First-principles data

* monoclinic ordered Sn0.5Si0.5O2 (No. 4), uniaxial [001] strain of -1.5%: DFT (PBEsol) (remark: doubtful) direction-averaged hole mass mh (harmonic mean) 5.834 m₀
* Sr3HfSn2O9 (Cmmm): r2SCAN meta-GGA (remark: doubtful) direction-averaged hole mass mh (harmonic mean) 1.135 m₀
* orthorhombic ordered Ba0.5Sr0.5ZrO3 (No. 38), (001) plane strained biaxially by +3.6%, remaining dimensions unchanged: DFT (PBEsol) (remark: doubtful) direction-averaged hole mass mh (harmonic mean) 1.530 m₀, strain energy 39.34 meV/atom
* InAlN2 (P3m1), +1.5% biaxial strain in the (0001) plane: AM05 direction-averaged hole mass mh (harmonic mean) 0.396 m₀
* rhombohedral AgCu3O2 (No. 166): r²SCAN+D4 direction-averaged hole mass mh (harmonic mean) 0.544 m₀
* orthorhombic ordered CoCl1.5I1.5 (No. 38): rev-vdW-DF2 direction-averaged hole mass mh (harmonic mean) 1.800 m₀
* orthorhombic Pb2SbNbO6 (No. 38), (001) plane strained biaxially by +2.4%, remaining dimensions unchanged: DFT (PBEsol) direction-averaged hole mass mh (harmonic mean) 0.452 m₀, strain energy 9.728 meV/atom, direction-averaged in-plane stress σip (positive for tension) 4.235 GPa
* Ba2TiSnO6 (P4/mmm), on the lattice of Sr2TiSnO6: DFT (PBEsol) (remark: doubtful) direction-averaged hole mass mh (harmonic mean) 1.048 m₀
* trigonal ordered Mg0.25Zn0.75O (No. 156), ε_biax = -0.5% in the (11-20) plane: DFT (PBEsol) direction-averaged hole mass mh (harmonic mean) 0.615 m₀, strain energy 0.394 meV/atom, direction-averaged in-plane stress σip (positive for tension) -0.912 GPa
* monoclinic LaLuTa2O8 (No. 5), ε_biax = -1.2% in the (100) plane: DFT (PBEsol) (remark: doubtful) direction-averaged hole mass mh (harmonic mean) 2.266 m₀
* trigonal ordered CuGa0.5Al0.5O2 (No. 164): DFT (PBE) (remark: doubtful) direction-averaged hole mass mh (harmonic mean) 4.126 m₀
* monoclinic CdZn5O6 (No. 8), ε_biax = +1.6% in the (100) plane: AM05 direction-averaged hole mass mh (harmonic mean) 0.361 m₀, strain energy 3.218 meV/atom, direction-averaged in-plane stress σip (positive for tension) 2.514 GPa
* Ga3AlP4 (Amm2), -2% biaxial strain in the (001) plane: PW91 direction-averaged hole mass mh (harmonic mean) 0.231 m₀, strain energy 7.104 meV/atom, direction-averaged in-plane stress σip (positive for tension) -2.770 GPa
* SnO, sheet, +1.5% uniaxial strain along a shortest lattice vector: LDA (VWN) (remark: doubtful) direction-averaged hole mass mh (harmonic mean) 4.070 m₀
* Hg4SbB3O10 (Cm): DFT (PBE) (remark: doubtful) direction-averaged hole mass mh (harmonic mean) 2.539 m₀
* vacancy-ordered double perovskite K2PtBr6 (Fm-3m): DFT (PBE) (remark: doubtful) direction-averaged hole mass mh (harmonic mean) 1.220 m₀
* orthorhombic CsCNS (No. 62), ε_biax = +0.5% in the (001) plane: r2SCAN meta-GGA direction-averaged hole mass mh (harmonic mean) 4.571 m₀
* rhombohedral ordered Cd0.5Zn0.5SnO3 (No. 146), ε_biax = -2.4% in the (0001) plane: DFT (PBE) (remark: doubtful) direction-averaged hole mass mh (harmonic mean) 2.299 m₀
* trigonal ordered CuIn0.5Al0.5Se2 (No. 164), uniaxial [11-20] strain of +2.25%, laterally clamped: PBEsol+D3 direction-averaged hole mass mh (harmonic mean) 0.556 m₀, strain energy 2.670 meV/atom, uniaxial stress (+ tensile, − compressive) 1.602 GPa
* tetragonal Ca4PSbO (No. 107), ε_biax = +1.6% in the (001) plane: DFT (PBEsol) direction-averaged hole mass mh (harmonic mean) 0.328 m₀, strain energy 4.658 meV/atom, direction-averaged in-plane stress σip (positive for tension) 1.953 GPa
* CdInAlSe4, 2D slab: TPSS direction-averaged hole mass mh (harmonic mean) 0.585 m₀
* trigonal YLuO3 (No. 156), ε_biax = -1% in the (0001) plane: r2SCAN meta-GGA direction-averaged hole mass mh (harmonic mean) 0.959 m₀, strain energy 2.757 meV/atom, direction-averaged in-plane stress σip (positive for tension) -3.218 GPa
* monoclinic GaAlO3 (No. 8), uniaxial [100] strain of +1.5%: GLLB-SC (remark: doubtful) direction-averaged hole mass mh (harmonic mean) 4.886 m₀
* hexagonal Ga3NSe3 (No. 189), under 1.5 GPa: vdW-DF-cx direction-averaged hole mass mh (harmonic mean) 1.146 m₀